Simulation summary

compound  space group  system  method  remark  result
Au$_{3}$In  Pmmn  (100)-oriented surface, d$_{slab}$ = 7.1 Å  GGA-PBE  doubtful: it includes the strain energy of another functional's geometry  surface formation energy 0.52 J/m^2
hexagonal close-packed titanium  -  substitutional Ta dopant, 1 in every 36 substituted  GGA-PBE  -  a-axis length 2.938 Å; unit-cell parameter c 4.663 Å; average distance from the dopant site to its 12 nearest neighbors 2.917 Å; relative change in volume per atom 0.186 %